Within r2SCAN meta-GGA, TiAuIn (space group F-43m) is found to have a formation energy per atom of -0.4 eV atom⁻¹.
Ti2Ta3C3N2 (space group I4/mmm) was studied in r2SCAN meta-GGA, where its formation energy per atom equals -1.2 eV atom⁻¹.
BaTa2Se4 (space group Pmm2) (no spin) was studied in r2SCAN meta-GGA, where its formation energy per atom equals -1.3 eV atom⁻¹.
Within r2SCAN+rVV10, cesium zinc borate fluoride (CsZn2(BO3)F2) (space group R32, no. 155) is found to have a formation energy per atom of -2.4 eV atom⁻¹.